## CoVO4 in C2/m
r²SCAN+U results
formation energy: -1.81 eV/atom

## RbSc9Zr4O2 in P-6m2, hexagonal
DFT (r2SCAN) results
shear modulus: 43 GPa
Young's modulus: 107 GPa

## Ag12Mg5PdSi6Se24 in C2, monoclinic
HSEsol results
calculated band gap with spin-orbit coupling: 0.74 eV
density: 5.10 g/cm³
energy above competing phases: 50 meV/atom

## ScI2 in P-3m1, trigonal, (10-13) slab
r²SCAN+D4 results
work function: 3.85 eV